Hf5Te4 (I4/m, #87) | DFT-PBEsol | density of states within about 0.2 eV of the Fermi level 0.550 states/eV per atom
PtPd3P (C2/m) | SG4 | density of states within about 0.4 eV of the Fermi level 0.497 states/eV per atom
Ca3H2Pb (Cmcm, #63) | DFT (LDA) (remark: doubtful: the gap is so narrow that the bands may be crossed or inverted) | theoretical smallest direct gap 0.032 eV
Mn2Pd3AgAu5 (Cm) | PET-OMat-S (machine-learned potential) | volume 16.6 Å³ per atom
AlGa3In2P4Sb2 (Cm, #8) | DFT-HSE06 (remark: doubtful: it includes the strain energy of another functional's geometry) | energy of mixing from In5AlP4Sb2 and Ga5AlP4Sb2 in the Cm structure 11.52 meV/atom
Zr3MoZn2 (Cmmm) | DFT-r2SCAN | bulk modulus 121 GPa
BaCu2Se2(11-20) surface (P-3m1, #164), thickness t = 6.3 Å | MS-B86bl | ionization potential 3.16 eV
CuAgB2S4 (I-4) | DFT-PBEsol | bulk modulus 115 GPa